Simulation summary

B2 HgNd by hybrid DFT (HSE06) (remark: doubtful: the run may have ended in a false, metastable or unconverged electronic or spin state) -> near-Fermi-level density of states (DOS, window half-width ≈ 0.4 eV) 2.138 states/eV per atom, spin polarization P close to the Fermi level 72.46 %, maximum atom-resolved spin moment 3.817 μ_B
BiGeS₂ScTe₂ [Imm2], m/n superlattice, m = 3, n = 3 by DFT (r2SCAN) -> V/N 28 A^3/atom